Simulation summary

1. Pd2Si (P-62m), Cl trapped at a vacancy of Si, the lowest of the inequivalent Si sites, Cl next to 9 Pd, including the vacancy's formation, Cl taken from HCl with release of H2, removed Si referred to the pure element: r2SCAN+rVV10 on rescaled r2SCAN geometries (remark: not checked against measurements) solution energy E_sol excluding zero-point energy 3.03 eV, E_sol incl. r2SCAN ZPE 3.01 eV